DFT results

* (100) facet of HfF<sub>4</sub>, reaction Hf(CH3)2* + 2 F* → Hf vacancy + HfF2(CH3)2(g) at a top Hf atom (originally bonded to 6 F), 1.52 nm² surface cell: rev-vdW-DF2//r2SCAN+rVV10 (remark: not checked against measurements) energy to desorb the etch product 2.41 eV